{"compound": "IrCo5Ni", "space_group": "Cmcm", "method": "DFT (PBEsol)", "computed E_gap [eV]": 0.0}
{"compound": "CsBr3 (caesium tribromide)", "space_group": "R-3m", "method": "DFT (PBEsol)", "conduction-band effective mass [m₀]": 1.26}
{"compound": "HgGeTe", "space_group": "Pmn21", "method": "DFT (PBEsol)", "remark": "without LO-TO splitting", "highest Γ-point phonon frequency [cm-1]": 155}
{"compound": "MnNi3Al2", "space_group": "P4/mmm", "method": "DFT (PBEsol)", "DOS within ~0.2 eV of EF [states/eV per atom]": 0.540, "spin polarization near the Fermi level [%]": -21.06, "VRH shear modulus G [GPa]": 61.57, "aggregate Young's modulus Y (VRH) [GPa]": 165.0, "stiffness matrix element C11 [GPa]": 196.6, "stiffness matrix element C12 [GPa]": 162.0}
{"compound": "Ti3IrCo2", "space_group": "P-3m1", "method": "r2SCAN meta-GGA", "remark": "doubtful: it includes the strain energy of another functional's geometry", "formation energy per atom [eV/atom]": -0.6}
{"compound": "Sc5NiAg4", "space_group": "P4/mmm", "method": "HSE06 hybrid DFT", "computed E_gap [eV]": 0.0}
{"compound": "Tl3SeO4F", "space_group": "I4/mcm", "method": "r2SCAN meta-GGA", "atomic volume [Å^3/atom]": 19}
{"compound": "BaSrO4", "space_group": "C2/m", "system": "at 16 GPa", "method": "r2SCAN meta-GGA", "median of the optical transition energies [eV]": 11.13}
{"compound": "Pb3SnS4", "space_group": "C2/c", "system": "[001] axis strained by -1.5%, remaining dimensions unchanged", "method": "HSE06 hybrid DFT", "remark": "doubtful: the cell may not be fully relaxed", "minimum distance from Sn to its nearest neighbors [Å]": 2.890, "d_max from Sn to its first coordination shell [Å]": 2.945}
{"compound": "MnFe5Ni6", "space_group": "Cmmm", "method": "r2SCAN meta-GGA", "formation energy per atom [eV/atom]": -0.1}
{"compound": "RhRu6", "space_group": "R-3m", "method": "DFT (PBEsol)", "softest optical mode frequency at q = 0 (negative if unstable) [cm-1]": 75.82}
{"compound": "MgIn2SiN4", "space_group": "I-42m", "method": "TASK", "hole conductivity effective mass (directional harmonic mean) [m₀]": 1.161}